| crystal | symmetry | method | result |
|---|---|---|---|
| Y8SiTe3Se3 | R-3m, #166 | r²SCAN+rVV10 | interband contribution to ε2 at 0.5 eV 49; interband contribution to ε2 at 0.75 eV 25; interband contribution to ε2 at 1 eV 18; interband contribution to ε2 at 1.25 eV 14; interband contribution to ε2 at 1.5 eV 12; interband contribution to ε2 at 2 eV 7.5 |
| Ca3Pd8Pt | R-3m | r2SCAN meta-GGA | interband contribution to ε2 at 3 eV 9.1; interband contribution to ε2 at 5 eV 5.1 |
| Mg2Rh3Ga2 | C2/m, #12 | r2SCAN meta-GGA | interband contribution to ε2 at 3 eV 9.3; interband contribution to ε2 at 5 eV 6.3 |
| InGaSn2 | P4/mmm | r2SCAN meta-GGA | interband contribution to ε2 at 0.5 eV 125; interband contribution to ε2 at 0.75 eV 50; interband contribution to ε2 at 1 eV 36; interband contribution to ε2 at 1.25 eV 31; interband contribution to ε2 at 1.5 eV 32; interband contribution to ε2 at 2 eV 23 |
| Pd5InAl4 | P4/mmm | r2SCAN meta-GGA | interband contribution to ε2 at 3 eV 9.1; interband contribution to ε2 at 5 eV 5.7 |
| Ba2CuGa7 | P-4m2 | r2SCAN meta-GGA | interband contribution to ε2 at 3 eV 18; interband contribution to ε2 at 5 eV 6.5 |
| YGa | Cmcm, #63 | r2SCAN meta-GGA | interband contribution to ε2 at 0.5 eV 26; interband contribution to ε2 at 0.75 eV 26; interband contribution to ε2 at 1 eV 22; interband contribution to ε2 at 1.25 eV 18; interband contribution to ε2 at 1.5 eV 19; interband contribution to ε2 at 2 eV 14 |
| Ti6MnAs2 | P-62m | r2SCAN meta-GGA | interband contribution to ε2 at 0.5 eV 66; interband contribution to ε2 at 0.75 eV 53; interband contribution to ε2 at 1 eV 38; interband contribution to ε2 at 1.25 eV 37; interband contribution to ε2 at 1.5 eV 34; interband contribution to ε2 at 2 eV 21 |
| LiScMgPt | F-43m | r2SCAN meta-GGA | interband contribution to ε2 at 0.5 eV 40; interband contribution to ε2 at 0.75 eV 30; interband contribution to ε2 at 1 eV 23; interband contribution to ε2 at 1.25 eV 17; interband contribution to ε2 at 1.5 eV 15; interband contribution to ε2 at 2 eV 17 |
| AuZnSb2 | Cm, #8 | r2SCAN meta-GGA | interband contribution to ε2 at 0.5 eV 60; interband contribution to ε2 at 0.75 eV 51; interband contribution to ε2 at 1 eV 40; interband contribution to ε2 at 1.25 eV 29; interband contribution to ε2 at 1.5 eV 30; interband contribution to ε2 at 2 eV 20 |
| ScPd5Ga | P4/mmm, #123 | r2SCAN meta-GGA | interband contribution to ε2 at 0.5 eV 23; interband contribution to ε2 at 0.75 eV 33; interband contribution to ε2 at 1 eV 20; interband contribution to ε2 at 1.25 eV 11; interband contribution to ε2 at 1.5 eV 14; interband contribution to ε2 at 2 eV 28 |
| La2NiAu | Pmn21 | r2SCAN meta-GGA | interband contribution to ε2 at 0.5 eV 62; interband contribution to ε2 at 0.75 eV 48; interband contribution to ε2 at 1 eV 40; interband contribution to ε2 at 1.25 eV 31; interband contribution to ε2 at 1.5 eV 24; interband contribution to ε2 at 2 eV 18 |
| Cu3HfSe4 | P-43m | r2SCAN meta-GGA | interband contribution to ε2 at 3 eV 0.76; interband contribution to ε2 at 5 eV 5.6 |
| CaZn2AlSi | I-4m2 | r2SCAN meta-GGA | interband contribution to ε2 at 3 eV 19; interband contribution to ε2 at 5 eV 6.3 |
| CaMgCuAl | C2/m, #12 | r2SCAN meta-GGA | interband contribution to ε2 at 3 eV 6.1; interband contribution to ε2 at 5 eV 3.7 |
| Sc2GeN | R-3m, #166 | r2SCAN meta-GGA | interband contribution to ε2 at 0.5 eV 29; interband contribution to ε2 at 0.75 eV 27; interband contribution to ε2 at 1 eV 26; interband contribution to ε2 at 1.25 eV 24; interband contribution to ε2 at 1.5 eV 22; interband contribution to ε2 at 2 eV 17 |
| ZrMnNiAl5 | I4mm, #107 | r2SCAN meta-GGA | interband contribution to ε2 at 3 eV 17; interband contribution to ε2 at 5 eV 12 |
| Y3Ni4P4 | Immm | r2SCAN meta-GGA | interband contribution to ε2 at 0.5 eV 50; interband contribution to ε2 at 0.75 eV 30; interband contribution to ε2 at 1 eV 27; interband contribution to ε2 at 1.25 eV 21; interband contribution to ε2 at 1.5 eV 16; interband contribution to ε2 at 2 eV 13 |
| GdB4 | P4/mbm, #127 | r2SCAN meta-GGA | interband contribution to ε2 at 0.5 eV 58; interband contribution to ε2 at 0.75 eV 38; interband contribution to ε2 at 1 eV 29; interband contribution to ε2 at 1.25 eV 15; interband contribution to ε2 at 1.5 eV 11; interband contribution to ε2 at 2 eV 9.0 |
| YGa4 | Imma, #74 | r2SCAN meta-GGA | interband contribution to ε2 at 3 eV 16; interband contribution to ε2 at 5 eV 6.9 |
| Nb2V4C3P3 | C2/c | r2SCAN meta-GGA | interband contribution to ε2 at 3 eV 15; interband contribution to ε2 at 5 eV 12 |
| NbCuZn11 | C2/m | r2SCAN meta-GGA | interband contribution to ε2 at 0.5 eV 63; interband contribution to ε2 at 0.75 eV 47; interband contribution to ε2 at 1 eV 35; interband contribution to ε2 at 1.25 eV 28; interband contribution to ε2 at 1.5 eV 29; interband contribution to ε2 at 2 eV 22 |
| Sc2RuAg2 | I4/mmm, #139 | r2SCAN meta-GGA | interband contribution to ε2 at 3 eV 13; interband contribution to ε2 at 5 eV 7.7 |
| HfZrMoNi | F-43m, #216 | r2SCAN meta-GGA | interband contribution to ε2 at 0.5 eV 87; interband contribution to ε2 at 0.75 eV 74; interband contribution to ε2 at 1 eV 72; interband contribution to ε2 at 1.25 eV 59; interband contribution to ε2 at 1.5 eV 34; interband contribution to ε2 at 2 eV 19 |
| Ba2Ca3Al5Si5 | P-6m2, #187 | r2SCAN meta-GGA | interband contribution to ε2 at 3 eV 13; interband contribution to ε2 at 5 eV 6.6 |
| Sr2Pd3Sn4Bi | P-4m2, #115 | r2SCAN meta-GGA | interband contribution to ε2 at 0.5 eV 72; interband contribution to ε2 at 0.75 eV 52; interband contribution to ε2 at 1 eV 38; interband contribution to ε2 at 1.25 eV 25; interband contribution to ε2 at 1.5 eV 23; interband contribution to ε2 at 2 eV 14 |
| CaYCuAg | F-43m, #216 | r2SCAN meta-GGA | interband contribution to ε2 at 0.5 eV 55; interband contribution to ε2 at 0.75 eV 20; interband contribution to ε2 at 1 eV 8.4; interband contribution to ε2 at 1.25 eV 4.5; interband contribution to ε2 at 1.5 eV 3.8; interband contribution to ε2 at 2 eV 6.0 |
| Mg2ZrRh3 | P4/mmm | r2SCAN meta-GGA | interband contribution to ε2 at 0.5 eV 60; interband contribution to ε2 at 0.75 eV 51; interband contribution to ε2 at 1 eV 37; interband contribution to ε2 at 1.25 eV 27; interband contribution to ε2 at 1.5 eV 22; interband contribution to ε2 at 2 eV 16 |
| La3Al11 | Immm | r2SCAN meta-GGA | interband contribution to ε2 at 3 eV 17; interband contribution to ε2 at 5 eV 6.4 |
| Pt2AgIn2 | P4/mbm, #127 | r2SCAN meta-GGA | interband contribution to ε2 at 0.5 eV 48; interband contribution to ε2 at 0.75 eV 27; interband contribution to ε2 at 1 eV 15; interband contribution to ε2 at 1.25 eV 12; interband contribution to ε2 at 1.5 eV 19; interband contribution to ε2 at 2 eV 19 |
| ZrNiPtZn | F-43m, #216 | r2SCAN meta-GGA | interband contribution to ε2 at 0.5 eV 153; interband contribution to ε2 at 0.75 eV 104; interband contribution to ε2 at 1 eV 33; interband contribution to ε2 at 1.25 eV 14; interband contribution to ε2 at 1.5 eV 11; interband contribution to ε2 at 2 eV 10 |
| MgZrRuRh | P4mm, #99 | r2SCAN meta-GGA | interband contribution to ε2 at 0.5 eV 54; interband contribution to ε2 at 0.75 eV 37; interband contribution to ε2 at 1 eV 28; interband contribution to ε2 at 1.25 eV 23; interband contribution to ε2 at 1.5 eV 20; interband contribution to ε2 at 2 eV 15 |